[HSE06 with spin–orbit coupling] SnCa3H2 in Cmcm, orthorhombic: undoped Seebeck coefficient (a, 300 K) = 616 μV/K, undoped Seebeck coefficient (a, 600 K) = 278 μV/K, undoped Seebeck coefficient (a, 900 K) = 111 μV/K, undoped Seebeck coefficient (b, 300 K) = -520 μV/K, undoped Seebeck coefficient (b, 600 K) = -297 μV/K, undoped Seebeck coefficient (b, 900 K) = -200 μV/K
[HSE06 with spin–orbit coupling] Sr5Ta4O15 in P-3m1, holes: Seebeck coefficient at 900 K (doping 1e+18 per cm³) = 729 μV/K, Seebeck coefficient at 900 K (doping 1e+19 per cm³) = 531 μV/K, Seebeck coefficient at 900 K (doping 1e+20 per cm³) = 335 μV/K, Seebeck coefficient at 900 K (doping 1e+21 per cm³) = 166 μV/K